Computed values

Within r2SCAN, Ca3Cd2Tl (Cmmm) is found to have a plasma frequency of 5.62 eV, a rms Fermi velocity of 7.94 ×10⁵ m/s, a resistivity times mean free path of 13.2 ×10⁻¹⁶ Ω m², a lowest plasma frequency of 5.52 eV, a highest plasma frequency of 5.73 eV and a resistivity times mean free path along best axis of 12.5 ×10⁻¹⁶ Ω m².